First-principles data

* Li<sub>3</sub>S<sub>3</sub>Y in R-3: r2SCAN+rVV10 magnetic moment 0.0 Bohr magnetons per atom
* Ga<sub>7</sub>Pt<sub>8</sub>SbSn<sub>8</sub> in F-43m: r2SCAN magnetic moment 0.0 Bohr magnetons per atom
* Ca3Ni2O7 in Cmc21: r2SCAN magnetic moment 0.0 Bohr magnetons per atom
* Ag<sub>17</sub>AlPt<sub>9</sub> in R3m: r2SCAN magnetic moment 0.0 Bohr magnetons per atom